Compound	Case	Method	Remark	BE(Al 2p3/2) relative to E_vac of the surface prior to adsorption (single-line experimental calibration) [eV]
clean α-Al2O3(0001) surface	surface Al atom (bonded to 3 O, and to N of the adsorbate; 0.4 Å above the adsorbate-free surface's top heavy atom; Al-O 1.73 to 1.75 Å, Al-adsorbate N 1.94 Å) beside intact adsorbed Ta(NMe2)5, adsorbed at a surface density of 0.73 × 10¹⁴ per cm²	HSE06 ΔSCF on r2SCAN+rVV10 geometries	its lab check passed, but had no case like this; partly dissociated, with a bond stretched by over 18%; its calibration, in a metal, may not carry over; at best metastable, as a reacted form is lower	77.56